formula	system	method	remark	result
bare Au(111)	ordered monolayer of the amine C12H27N (R-NH2 → RNH2*, R = dodecyl)	optB88-vdW on rev-vdW-DF2 geometries	not checked against measurements; without the herringbone reconstruction; a small difference, which magnifies errors	reaction energy per additional molecule as coverage goes from 3.92 to 4.58 nm⁻² (negative if favourable) -1.6 eV
bare tetragonal SrTiO3(001), SrO-ended	ordered monolayer of the carboxylic acid C11H5F17O2 (R-COOH → RCOO* + H*, R = 1H,1H,2H,2H-perfluorodecyl, H* on a surface anion)	optB88-vdW on rev-vdW-DF2 geometries	not checked against measurements; a small difference, which magnifies errors	reaction energy per additional molecule as coverage goes from 1.65 to 2.20 nm⁻² (negative if favourable) -2.8 eV; reaction energy per additional molecule as coverage goes from 2.20 to 3.30 nm⁻² (negative if favourable) -3.3 eV